Simulation summary

r2SCAN+SOC run on CuSrO2 [No. 63], lanthanum-on-strontium substitution, 1 in 8 (remark: doubtful: it includes the strain energy of another functional's geometry) finished: substitution energy = -1.5 eV